## K2PdClBr3 (Amm2)
PBEsol results
remark: doubtful
orientationally averaged electronic relative permittivity εr,∞: 3.123
mean long-wavelength refractive index: 1.767

## Ca2OsO6 (P-3)
r2SCAN+D3(BJ)-ATM results
orientationally averaged electronic relative permittivity εr,∞: 7.137
mean long-wavelength refractive index: 2.672

## rhombohedral beryllium cadmium selenide Be₂Cd₃Se₅ (R3m, #160)
PBEsol results
remark: doubtful
orientationally averaged electronic relative permittivity εr,∞: 7.284
mean long-wavelength refractive index: 2.699

## triclinic barium aluminum gallium oxide Ba₂AlGa₃O₈ (P1, #1)
r2SCAN results
orientationally averaged electronic relative permittivity εr,∞: 3.110
mean long-wavelength refractive index: 1.764